Simulation summary

crystal  case  method  remark  coverage-induced change in adsorption energy from the clean surface (positive if weaker) [eV]
CO2 on Ir(111) with 13.6 preadsorbed F atoms per nm²  1.03 nm² cell  RPBE//rev-vdW-DF2  the same calculation in rev-vdW-DF2 missed its lab check on clean surfaces; it binds differently on the clean surface  -0.03